Computed values

[SCAN] SrCaH4, (010) film, about 14 Å thick (on the ordered crystal's own axes), with Br for the outermost H: VBM depth below vacuum = 6.10 eV
[r²SCAN] wurtzite InSb (P63mc), (11-20) surface, 9.4 Å film: VBM depth below vacuum = 4.99 eV; vs observed: InSb (F-43m): ionisation energy 4.8 eV (sum of gap and electron affinity)
[HSE] GeSi5 (Imm2), (100) surface, 5.8 Å film, hydrogen-capped: VBM depth below vacuum = 5.27 eV
[DFT-LDA] monoclinic Al6As4SbP (Cm, #8), (010) surface, 18.4 Å film: VBM depth below vacuum = 5.27 eV
[GGA-PBEsol] orthorhombic Rb2Se3 (Cmc2_1, #36), (110) surface, 6.2 Å film: VBM depth below vacuum = 3.96 eV
[LAK] KGaF4 (I-4m2), (100) surface, 3.7 Å film: VBM depth below vacuum = 8.39 eV
[r²SCAN] TiSiO4 (Cmmm), (100) surface, 6.3 Å film: VBM depth below vacuum = 8.14 eV
[HSE06@PBE] rhombohedral CaCl2 (calcium chloride) (R-3m, #166), nanosheet, 5 layers: VBM depth below vacuum = 8.84 eV
[GGA-PBEsol] trigonal ZrSiC2 (P3m1, #156), (11-20) surface, 8.2 Å film (remark: doubtful: the cells may differ in a second way, such as a distortion that only some of them made, so their differences needn't come from the stated change): VBM depth below vacuum = 3.58 eV
[HSE] MgZnPI (P3m1), (11-20) surface, 6.4 Å film: VBM depth below vacuum = 5.70 eV
[GGA-PBEsol] InGaP2 (P3m1), (11-20) surface, 8.1 Å film: VBM depth below vacuum = 5.45 eV
[GGA-PBEsol] monoclinic Al2GeSiO7 (Cm, #8), (010) surface, 3.9 Å film: VBM depth below vacuum = 5.73 eV